MoSi2 (space group I4/mmm, no. 139), Ti impurity, rich limits set by the pure elements or spontaneous vacancies, ignoring other compounds; r2SCAN (remark: not checked against measurements; may not be converged with the cell's size; this route is in doubt); equilibrium activation energy of diffusion as an interstitial, from its most stable site (Mo-rich) 6.89 eV; equilibrium activation energy of diffusion as an interstitial, from its most stable site (Si-rich) 8.01 eV
TiSi2 (space group Fddd, no. 70), Ge impurity, rich limits set by the pure elements or spontaneous vacancies, ignoring other compounds; PBEsol on r2SCAN geometries (remark: not checked against measurements); equilibrium activation energy of diffusion as an interstitial, from its most stable site (Ti-rich) 3.98 eV; equilibrium activation energy of diffusion as an interstitial, from its most stable site (Si-rich) 2.97 eV
TiB2 (space group P6/mmm, no. 191), Ru impurity, rich limits set by the pure elements or spontaneous vacancies, ignoring other compounds; PBEsol on r2SCAN geometries (remark: not checked against measurements; may not be converged with the cell's size; this route is in doubt); equilibrium activation energy of diffusion as an interstitial, from its most stable site (Ti-rich) 7.25 eV; equilibrium activation energy of diffusion as an interstitial, from its most stable site (B-rich) 10.64 eV
Ta2N (space group P-31m, no. 162), Ni impurity, rich limits set by the pure elements or spontaneous vacancies, ignoring other compounds; RPBE on r2SCAN geometries (remark: not checked against measurements); equilibrium activation energy of diffusion as an interstitial, from its most stable site (Ta-rich) 3.20 eV; equilibrium activation energy of diffusion as an interstitial, from its most stable site (N-rich) 4.38 eV
Nb2N (space group P-31m, no. 162), Al impurity, rich limits set by the pure elements or spontaneous vacancies, ignoring other compounds; r2SCAN (remark: not checked against measurements); equilibrium activation energy of diffusion as an interstitial, from its most stable site (Nb-rich) 5.52 eV; equilibrium activation energy of diffusion as an interstitial, from its most stable site (N-rich) 7.10 eV
MoN (space group Pnma), dissolved W, rich limits set by the pure elements or spontaneous vacancies, ignoring other compounds; PBEsol on r2SCAN geometries (remark: not checked against measurements; the perfect host can distort, which makes this less sure; this route is in doubt); equilibrium activation energy of diffusion as an interstitial, from its most stable site (Mo-rich) 11.04 eV; equilibrium activation energy of diffusion as an interstitial, from its most stable site (N-rich) 12.11 eV
Ti5Si3 (space group P63/mcm, no. 193), W impurity, rich limits set by the pure elements or spontaneous vacancies, ignoring other compounds; r2SCAN (remark: not checked against measurements); equilibrium activation energy of diffusion as an interstitial, from its most stable site (Ti-rich) 3.55 eV; equilibrium activation energy of diffusion as an interstitial, from its most stable site (Si-rich) 4.85 eV
Ta4N3 (space group I4/mmm, no. 139), Mo impurity, an ordered alloy, rich limits set by the pure elements or spontaneous vacancies, ignoring other compounds; r2SCAN (remark: not checked against measurements; this route is in doubt); equilibrium activation energy of diffusion as an interstitial, from its most stable site (Ta-rich) 10.15 eV; equilibrium activation energy of diffusion as an interstitial, from its most stable site (N-rich) 10.44 eV
Mo2N (space group I41/amd, no. 141), Al impurity, rich limits set by the pure elements or spontaneous vacancies, ignoring other compounds; r2SCAN (remark: not checked against measurements; the host's order may not be its lowest; the perfect host can distort, which makes this less sure; a lower, rearranged form of the interstitial may be missing; a lower, disordered structure isn't counted; this route is in doubt); equilibrium activation energy of diffusion as an interstitial, from its most stable site (Mo-rich) 6.52 eV; equilibrium activation energy of diffusion as an interstitial, from its most stable site (N-rich) 6.55 eV
WSi2 (space group I4/mmm), dissolved Ta, rich limits set by the pure elements or spontaneous vacancies, ignoring other compounds; PBEsol on r2SCAN geometries (remark: not checked against measurements; may not be converged with the cell's size; this route is in doubt); equilibrium activation energy of diffusion as an interstitial, from its most stable site (W-rich) 10.08 eV; equilibrium activation energy of diffusion as an interstitial, from its most stable site (Si-rich) 11.42 eV
V2N (space group P-31m, no. 162), W impurity, rich limits set by the pure elements or spontaneous vacancies, ignoring other compounds; optB86b-vdW on r2SCAN geometries (remark: not checked against measurements; this route is in doubt); equilibrium activation energy of diffusion as an interstitial, from its most stable site (V-rich) 6.73 eV; equilibrium activation energy of diffusion as an interstitial, from its most stable site (N-rich) 8.37 eV
HfN (space group Fm-3m, no. 225), Mo impurity, rich limits set by the pure elements or spontaneous vacancies, ignoring other compounds; PBEsol on r2SCAN geometries (remark: not checked against measurements); equilibrium activation energy of diffusion as an interstitial, from its most stable site (Hf-rich) 9.72 eV; equilibrium activation energy of diffusion as an interstitial, from its most stable site (N-rich) 11.62 eV
WC (space group P-6m2, no. 187), Ru impurity, rich limits set by the pure elements or spontaneous vacancies, ignoring other compounds; PBEsol on r2SCAN geometries (remark: not checked against measurements); equilibrium activation energy of diffusion as an interstitial, from its most stable site (W-rich) 10.37 eV; equilibrium activation energy of diffusion as an interstitial, from its most stable site (C-rich) 10.87 eV
NiSi (space group Pnma, no. 62), Ge impurity, rich limits set by the pure elements or spontaneous vacancies, ignoring other compounds; optB86b-vdW on r2SCAN geometries (remark: not checked against measurements); equilibrium activation energy of diffusion as an interstitial, from its most stable site (Ni-rich) 5.40 eV; equilibrium activation energy of diffusion as an interstitial, from its most stable site (Si-rich) 4.42 eV
Mo2C (space group Pbcn, no. 60), Ru impurity, rich limits set by the pure elements or spontaneous vacancies, ignoring other compounds; r2SCAN (remark: not checked against measurements; a lower, disordered structure isn't counted; this route is in doubt); equilibrium activation energy of diffusion as an interstitial, from its most stable site (Mo-rich) 5.20 eV; equilibrium activation energy of diffusion as an interstitial, from its most stable site (C-rich) 5.46 eV
HfB2 (space group P6/mmm, no. 191), Cu impurity, rich limits set by the pure elements or spontaneous vacancies, ignoring other compounds; optB86b-vdW on r2SCAN geometries (remark: not checked against measurements; may not be converged with the cell's size; this route is in doubt); equilibrium activation energy of diffusion as an interstitial, from its most stable site (Hf-rich) 8.86 eV; equilibrium activation energy of diffusion as an interstitial, from its most stable site (B-rich) 8.15 eV
Hf (space group P63/mmc, no. 194), Ru impurity; optB86b-vdW on r2SCAN geometries (remark: the same calculation in r2SCAN missed its lab check; this route is in doubt); equilibrium activation energy of diffusion as an interstitial, from its most stable site 1.80 eV
Ta2C (space group P-3m1), dissolved Cu, rich limits set by the pure elements or spontaneous vacancies, ignoring other compounds; RPBE on r2SCAN geometries (remark: not checked against measurements); equilibrium activation energy of diffusion as an interstitial, from its most stable site (Ta-rich) 4.04 eV; equilibrium activation energy of diffusion as an interstitial, from its most stable site (C-rich) 5.03 eV
Ti2N (space group P42/mnm, no. 136), Si impurity, rich limits set by the pure elements or spontaneous vacancies, ignoring other compounds; r2SCAN (remark: not checked against measurements; a lower, disordered structure isn't counted; this route is in doubt); equilibrium activation energy of diffusion as an interstitial, from its most stable site (Ti-rich) 2.30 eV; equilibrium activation energy of diffusion as an interstitial, from its most stable site (N-rich) 2.21 eV
TiN (space group Fm-3m, no. 225), Zn impurity, rich limits set by the pure elements or spontaneous vacancies, ignoring other compounds; PBEsol on r2SCAN geometries (remark: not checked against measurements); equilibrium activation energy of diffusion as an interstitial, from its most stable site (Ti-rich) 7.40 eV; equilibrium activation energy of diffusion as an interstitial, from its most stable site (N-rich) 9.93 eV
TaN (space group P-6m2, no. 187), Cu impurity, rich limits set by the pure elements or spontaneous vacancies, ignoring other compounds; RPBE on r2SCAN geometries (remark: not checked against measurements; this route is in doubt); equilibrium activation energy of diffusion as an interstitial, from its most stable site (Ta-rich) 7.39 eV; equilibrium activation energy of diffusion as an interstitial, from its most stable site (N-rich) 9.28 eV
WN (space group Pm-3m, no. 221), Zn impurity, rich limits set by the pure elements or spontaneous vacancies, ignoring other compounds; r2SCAN (remark: not checked against measurements); equilibrium activation energy of diffusion as an interstitial, from its most stable site (W-rich) 5.31 eV; equilibrium activation energy of diffusion as an interstitial, from its most stable site (N-rich) 5.31 eV
IrO2 (space group P42/mnm, no. 136), W impurity, rich limits set by the pure elements or spontaneous vacancies, ignoring other compounds; RPBE on r2SCAN geometries (remark: not checked against measurements); equilibrium activation energy of diffusion as an interstitial, from its most stable site (Ir-rich) 6.80 eV; equilibrium activation energy of diffusion as an interstitial, from its most stable site (O-rich) 8.62 eV